- ordered ScTe0.75Se0.25 (Cmmm, orthorhombic), uniaxial strain ε = -2.4% along [100]: LDA calculated band gap 0.00 eV
- MgCrBr6 (R-3, rhombohedral): r2SCAN (remark: doubtful: it includes the strain energy of another functional's geometry) formation energy -1.16 eV/atom
- Fe3Co3Cu4 (P3m1, trigonal): r2SCAN density 8.721 g/cm³, mean distance to the nearest neighbour 2.489 Å, lattice constant a 2.505 Å, lattice constant c 20.96 Å, mean distance from the Cu site to its 12 nearest neighbours 2.532 Å
- ordered Cd0.2Zn0.8S0.4Se0.6 (Imm2, orthorhombic): HSE06 calculated smallest direct gap 2.240 eV, hole mass (harmonic mean over directions) 0.382 m_e
- ScAuSn (P-6m2, hexagonal): HSEsol density of states within about 0.2 eV of the Fermi level 0.376 states/eV per atom, mean Fermi velocity 6.731 10⁵ m/s
- B2CO (I-42d, tetragonal): PBEsol volume 6.4 Å³/atom
- Sr4PbTe5 (I4/mmm, tetragonal): SevenNet-l3i5 (machine-learned potential) (remark: without LO-TO splitting) highest zone-center phonon 118 cm-1
- NbRh2Fe (P4/mmm, tetragonal): SevenNet-0 (machine-learned potential) formation energy -0.32 eV/atom